We ran optB88-vdW//r2SCAN+rVV10 on the reaction HfCp(NMe2)3 → Hf(C5H5)(NMe2)2* + NMe2* (HfCp(NMe2)3 = (cyclopentadienyl)tris(dimethylamido)hafnium) on pristine TiN(100) (1.16 nm² cell) (remark: not checked against measurements) and found that its adsorbed-product state energy with respect to the isolated reactants (with annealing of the surface) is -2.12 eV.
We ran optB88-vdW//rev-vdW-DF2 on the reaction IrO3* → IrO2* + O* on Ir(111) (remark: this method puts whole depositions too far uphill) and found that its ΔE_rxn (species adsorbed separately) is -0.85 eV.
When the reaction PH2(tBu) → C4H10P* + H* (by P-H scission, with the H going to the surface's N, opening one of the surface's Si-N bonds; PH2(tBu) = (tert-butyl)phosphine) on amorphous Si3N4 with 4.3×10¹⁴ cm⁻² NH2 and 4.3×10¹⁴ cm⁻² NH (1.16 nm² cell) is calculated with HSE06-D3(BJ)//r2SCAN+rVV10 (remark: not checked against measurements; its edge-sharing tetrahedra may be unusually reactive; one patch of a glass that a learned potential made; the slab has a lower form), the ΔE, separated reactants → adsorbed products is 0.14 eV.
When the reaction Ti(N(CH3)2)2(C2H5)Cl* → Ti(N(CH3)2)2(C2H4)Cl* + H* on Al-terminated γ-TiAl(110) is calculated with r2SCAN+rVV10//rev-vdW-DF2 (remark: this method puts whole depositions too far uphill; the slab's lower magnetic state isn't used), the ΔE_rxn (species adsorbed separately) is 0.14 eV.